Computed values

At the LAK with a full core hole on r²SCAN geometries level, an O atom (neighbours Ga at 1.80 Å (which has 4 O), Ga at 1.92 Å (6 O), Zn at 1.95 Å (4 O)) in a-Ga-Zn-O (cation ratio Ga:Zn = 5:1) (defect-free, melt-quenched sample 7, broadened by 1 eV, energy scale aligned to the experimental peak of ZnO) (remark: not checked against measurements; a learned potential made the glass) shows an absolute height of the 1st of 3 peaks in the oxygen K-edge absorption spectrum of 0.85 Mb, an oxygen K-edge photoabsorption cross section at peak 2 of 3 of 1.04 Mb and an O K-edge NEXAFS cross section at the 3rd of 3 maxima of 0.35 Mb.
According to LAK with a full core hole on r²SCAN geometries, an O atom (neighbours Ga at 1.85 Å (which has 4 O), Ga at 1.88 Å (4 O), Ga at 2.00 Å (5 O)) in non-crystalline In–Ga–Zn oxide with [In]:[Ga]:[Zn] = 2:3:1 (defect-free, melt-quenched sample 6, broadened by 1 eV, energy scale aligned to the experimental peak of ZnO) (remark: not checked against measurements; a learned potential made the glass) has an absolute height of the 1st of 2 peaks in the oxygen K-edge absorption spectrum of 1.14 Mb and an oxygen K-edge photoabsorption cross section at peak 2 of 2 of 0.95 Mb.
According to r²SCAN with half a core hole, an O atom (neighbours Ga at 1.90 Å (which has 4 O), Ga at 1.93 Å (4 O), Ga at 1.98 Å (5 O); 2.38 Å from the defect) at an O vacancy (charge 0; the missing O was bonded to 3 Ga; nearest metals Ga at 1.5 Å, Ga at 1.6 Å, Ga at 2.4 Å, In at 3.4 Å and Ga at 3.4 Å) in a-In-Ga-O (cation ratio In:Ga = 1:1) (1 eV broadening, energies calibrated against the measured ZnO peak) (remark: not checked against measurements; a learned potential made the glass) has a σ_peak of the O K-edge absorption (single peak) of 1.32 Mb.
At the r²SCAN with half a core hole level, an O atom (neighbours Ga at 1.81 Å (which has 4 O), Ga at 1.88 Å (5 O), In at 2.14 Å (6 O)) in a-In-Ga-O (cation ratio In:Ga = 1:2) (defect-free, melt-quenched sample 6, broadened by 1 eV, energy scale aligned to the experimental peak of ZnO) (remark: not checked against measurements; a learned potential made the glass) shows an absolute height of the 1st of 4 peaks in the oxygen K-edge absorption spectrum of 1.16 Mb, an oxygen K-edge photoabsorption cross section at peak 2 of 4 of 0.78 Mb, an O K-edge NEXAFS cross section at the 3rd of 4 maxima of 0.90 Mb and an absolute height of the 4th of 4 oxygen K-edge XAS peaks of 0.53 Mb.
According to r²SCAN with half a core hole, an O atom (neighbours Ga at 1.84 Å (which has 4 O), Zn at 1.98 Å (4 O), Ga at 2.01 Å (5 O), Zn at 2.16 Å (5 O)) in non-crystalline In–Ga–Zn oxide with [In]:[Ga]:[Zn] = 1:3:2 (defect-free, melt-quenched sample 6, broadened by 1 eV, energy scale aligned to the experimental peak of ZnO) (remark: not checked against measurements; a learned potential made the glass) has an absolute height of the 1st of 3 peaks in the oxygen K-edge absorption spectrum of 1.52 Mb, an oxygen K-edge photoabsorption cross section at peak 2 of 3 of 0.66 Mb and an O K-edge NEXAFS cross section at the 3rd of 3 maxima of 0.54 Mb.
At the LAK with a full core hole on r²SCAN geometries level, an O atom (of a hydroxyl; neighbours Zn at 2.04 Å (which has 4 O), Zn at 2.06 Å (4 O), In at 2.47 Å (6 O); H at 0.989 Å; 0.99 Å from the defect) at interstitial H (charge +1; as a hydroxyl; nearest metals Zn at 2.4 Å, Zn at 2.4 Å, Zn at 2.5 Å, In at 2.7 Å and Zn at 2.7 Å) in a-In-Zn-O (cation ratio In:Zn = 1:5) (1 eV broadening, energies calibrated against the measured ZnO peak) (remark: not checked against measurements; a learned potential made the glass) shows an absolute height of the 1st of 3 peaks in the oxygen K-edge absorption spectrum of 0.97 Mb, an oxygen K-edge photoabsorption cross section at peak 2 of 3 of 1.40 Mb and an O K-edge NEXAFS cross section at the 3rd of 3 maxima of 0.39 Mb.
At the LAK with a full core hole on r²SCAN geometries level, an O atom (neighbours Ga at 1.89 Å (which has 4 O), Ga at 1.90 Å (5 O), Zn at 2.01 Å (4 O), Zn at 2.45 Å (5 O)) in a-Ga-Zn-O (cation ratio Ga:Zn = 1:2) (defect-free, melt-quenched sample 1, broadened by 1 eV, energy scale aligned to the experimental peak of ZnO) (remark: not checked against measurements; a learned potential made the glass) shows an absolute height of the 1st of 3 peaks in the oxygen K-edge absorption spectrum of 1.02 Mb, an oxygen K-edge photoabsorption cross section at peak 2 of 3 of 0.84 Mb and an O K-edge NEXAFS cross section at the 3rd of 3 maxima of 0.31 Mb.
According to LAK with a full core hole on r²SCAN geometries, an O atom (neighbours Ga at 1.77 Å (which has 3 O), Zn at 1.96 Å (4 O), Zn at 2.02 Å (4 O); 1.86 Å from the defect) at an O vacancy (charge +2; the missing O was bonded to 1 Ga and 2 Zn; nearest metals Zn at 2.0 Å, Ga at 2.0 Å, Zn at 2.5 Å, Zn at 3.2 Å and Ga at 3.2 Å) in a-Ga-Zn-O (cation ratio Ga:Zn = 1:5) (1 eV broadening, energies calibrated against the measured ZnO peak) (remark: not checked against measurements; a learned potential made the glass) has an absolute height of the 1st of 5 peaks in the oxygen K-edge absorption spectrum of 0.79 Mb, an oxygen K-edge photoabsorption cross section at peak 2 of 5 of 0.75 Mb, an O K-edge NEXAFS cross section at the 3rd of 5 maxima of 0.89 Mb, an absolute height of the 4th of 5 oxygen K-edge XAS peaks of 0.43 Mb and an absolute height of the 5th of 5 oxygen K-edge XAS peaks of 0.55 Mb.
According to r²SCAN with half a core hole, an O atom (neighbours Ga at 1.86 Å (which has 4 O), Ga at 1.88 Å (5 O), Ga at 1.95 Å (5 O)) in amorphous Ga2O3 (defect-free, quenched sample 6, 1 eV broadening, energy scale calibrated to ZnO's measured peak) (remark: not checked against measurements; a learned potential made the glass) has an absolute height of the 1st of 2 peaks in the oxygen K-edge absorption spectrum of 1.13 Mb and an oxygen K-edge photoabsorption cross section at peak 2 of 2 of 0.86 Mb.
According to r²SCAN with a full core hole, an O atom (neighbours Zn at 1.84 Å (which has 4 O), Ga at 1.87 Å (4 O), In at 2.16 Å (6 O); 2.16 Å from the defect) at an O vacancy (charge +2; the missing O was bonded to 1 In, 1 Ga and 1 Zn; nearest metals In at 2.1 Å, Ga at 2.1 Å, Zn at 2.4 Å, In at 3.2 Å and Ga at 3.3 Å) in amorphous In-Ga-Zn oxide (In:Ga:Zn = 3:1:1) (1 eV broadening, energy scale calibrated to ZnO's measured peak) (remark: not checked against measurements; a learned potential made the glass) has an absolute height of the 1st of 3 peaks in the oxygen K-edge absorption spectrum of 1.03 Mb, an oxygen K-edge photoabsorption cross section at peak 2 of 3 of 0.75 Mb and an O K-edge NEXAFS cross section at the 3rd of 3 maxima of 0.58 Mb.
According to LAK with a full core hole on r²SCAN geometries, an O atom (neighbours In at 2.05 Å (which has 4 O), In at 2.08 Å (5 O), In at 2.12 Å (6 O)) in InGaZnO4 (amorphous, low density, 4.75 g/cm³) (defect-free, melt-quenched sample 8, broadened by 1 eV, energy scale aligned to the experimental peak of ZnO) (remark: not checked against measurements; a learned potential made the glass) has an absolute height of the 1st of 4 peaks in the oxygen K-edge absorption spectrum of 0.82 Mb, an oxygen K-edge photoabsorption cross section at peak 2 of 4 of 0.82 Mb, an O K-edge NEXAFS cross section at the 3rd of 4 maxima of 0.46 Mb and an absolute height of the 4th of 4 oxygen K-edge XAS peaks of 0.47 Mb.
According to LAK with a full core hole on r²SCAN geometries, an O atom (neighbours Ga at 1.89 Å (which has 4 O), Ga at 1.94 Å (5 O), Zn at 1.99 Å (3 O), Zn at 2.18 Å (4 O); 2.5 Å from the defect) at an O vacancy (charge 0; the missing O was bonded to 1 Ga and 3 Zn; nearest metals Zn at 1.5 Å, Ga at 1.7 Å, Zn at 1.8 Å, Zn at 2.5 Å and Ga at 3.3 Å) in amorphous Ga-Zn oxide (Ga:Zn = 1:1) (1 eV broadening, energy scale calibrated to ZnO's measured peak) (remark: not checked against measurements; a learned potential made the glass) has an absolute height of the 1st of 3 peaks in the oxygen K-edge absorption spectrum of 1.12 Mb, an oxygen K-edge photoabsorption cross section at peak 2 of 3 of 0.86 Mb and an O K-edge NEXAFS cross section at the 3rd of 3 maxima of 0.50 Mb.